Simulation summary

Calculations on AgPdSb$_{4}$ (P4/mmm, #123) with HSEsol yield a density of electronic states g(E) within roughly 0.2 eV on either side of the Fermi level of 0.340 states/eV per atom.

With LAK, we obtain for Al$_{4}$CuCo$_{2}$Ni (R$\bar{3}$m, #166) a density of electronic states g(E) within roughly 0.2 eV on either side of the Fermi level of 0.442 states/eV per atom.

With LDA (VWN), we obtain for Ni2AgSn (F-43m) a density of electronic states g(E) within roughly 0.2 eV on either side of the Fermi level of 0.601 states/eV per atom and a mean Fermi velocity ⟨v$_{F}$⟩ of 5.870 10⁵ m/s.

With HSE06 hybrid DFT, we obtain for Co$_{3}$MoW$_{2}$ (Pmm2, #25) (-2.4% biaxial strain in the (010) plane) (remark: doubtful: the k-mesh, or the interpolation on it, may be too coarse) a density of electronic states g(E) within roughly 0.2 eV on either side of the Fermi level of 0.618 states/eV per atom.

Calculations on IrO$_{2}$ (R$\bar{3}$m, #166) with r²SCAN+D3(BJ) yield a density of electronic states g(E) within roughly 0.2 eV on either side of the Fermi level of 0.851 states/eV per atom and a mean Fermi velocity ⟨v$_{F}$⟩ of 2.416 10⁵ m/s.

With HSE06 hybrid DFT, we obtain for Sn$_{2}$InAg$_{4}$Sb (I4/mmm, #139) a density of electronic states g(E) within roughly 0.2 eV on either side of the Fermi level of 0.435 states/eV per atom.

With SCAN, we obtain for Sn$_{2}$InFe$_{3}$ (P6/mmm, #191) (remark: not the ground state) a density of electronic states g(E) within roughly 0.2 eV on either side of the Fermi level of 0.412 states/eV per atom, a spin polarization P close to the Fermi level of -34.19 % and a maximum spin magnetic moment on a single atom of 2.328 μ_B.

With rev-vdW-DF2, we obtain for SnTiS3Te (P3m1) a density of electronic states g(E) within roughly 0.2 eV on either side of the Fermi level of 0.640 states/eV per atom.

Calculations on CsRbOsCl4Br2 (I-4m2) with r2SCAN meta-GGA (remark: doubtful: the run may have ended in a false, metastable or unconverged electronic or spin state) yield a density of electronic states g(E) within roughly 0.2 eV on either side of the Fermi level of 0.489 states/eV per atom and a spin polarization P close to the Fermi level of -100 %.

With r²SCAN-L, we obtain for TiWMn4 (F-43m) a density of electronic states g(E) within roughly 0.2 eV on either side of the Fermi level of 1.569 states/eV per atom.

Calculations on Ni$_{2}$PtCoSi$_{5}$ (Imm2, #44) (+3% biaxial strain in the (001) plane) with TM yield a density of electronic states g(E) within roughly 0.2 eV on either side of the Fermi level of 0.406 states/eV per atom.

Calculations on Ni$_{2}$LaGe (Cmcm, #63) (-1.6% biaxial strain in the (001) plane) with DFT (PBEsol) yield a density of electronic states g(E) within roughly 0.2 eV on either side of the Fermi level of 0.774 states/eV per atom, a strain energy of 3.795 meV/atom and a direction-averaged in-plane stress σ$_{ip}$ (positive for tension) of -2.247 GPa.

With r2SCAN meta-GGA, we obtain for Co$_{4}$SrBaC$_{4}$ (I422, #97) a density of electronic states g(E) within roughly 0.2 eV on either side of the Fermi level of 0.485 states/eV per atom.

With optB88-vdW, we obtain for MgHfNbAg (P4mm) a density of electronic states g(E) within roughly 0.2 eV on either side of the Fermi level of 0.737 states/eV per atom and a mean Fermi velocity ⟨v$_{F}$⟩ of 3.566 10⁵ m/s.

Calculations on AlCu$_{2}$Ca (P6$_{3}$/mmc, #194) with HSE06 hybrid DFT yield a density of electronic states g(E) within roughly 0.2 eV on either side of the Fermi level of 0.332 states/eV per atom.

With r²SCAN+D3(BJ), we obtain for ReSSe (P3m1, #156) a density of electronic states g(E) within roughly 0.2 eV on either side of the Fermi level of 0.932 states/eV per atom.